First-principles data

Calculations on Cu substituting for Li in LiAg3 in P63/mmc (16.7% Cu) with r²SCAN yield a cell length a of 5.700 angstrom, a unit-cell parameter c of 4.671 angstrom, a ⟨dNN⟩ (dopant site, 12-fold coordination) of 2.834 angstrom and an atomic volume change ΔΩ/Ω0 of -0.956 %.

Calculations on a (1 1 0)-oriented surface of Co1 Fe2 Mn1 in P4mm (5.9 Å film) with MEAM (force field) yield a surface energy of 2.05 J/m^2.

Calculations on a (1 0 0)-oriented surface of ordered Zr₀.₅Ti₀.₅Si in Pmn2₁ (5.6 Å film) with optB88-vdW (remark: doubtful: it includes the strain energy of another functional's geometry) yield a surface energy of 1.92 J/m^2.

With GGA-PBEsol, we obtain for the (100) surface of Ir2Co in Immm (4.0 Å film) an average nearest-neighbor distance ⟨dNN⟩ of 2.469 angstrom, a film thickness measured between the outermost atomic centers of 2.470 angstrom and a smallest interatomic separation of 2.375 angstrom.

With rev-vdW-DF2, we obtain for Ge4SSeTe2 in Pm an electron effective mass of 0.22 m_0.

With PET-OMat-S (machine-learned potential), we obtain for a neutral Se vacancy in a sheet of Hf3SnSe2S6 (36-atom cell, from the pure elements) an E_f of 1.12 eV.

Calculations on ordered LiInSe₀.₅S₁.₅ in C2 with r²SCAN yield a cell length a of 12.72 angstrom, a cell length b of 5.746 angstrom, a unit-cell parameter c of 5.807 angstrom and a conventional-cell β of 116.9 degrees.

With r2SCAN+rVV10, we obtain for Sb substituting for S (site 1 of 3) in TiSnS3Se in P3m1 (under +1.6% of biaxial strain in the (0001) plane, 1 in 12) (remark: doubtful: it includes the strain energy of another functional's geometry) a substitutional energy of 2.37 eV.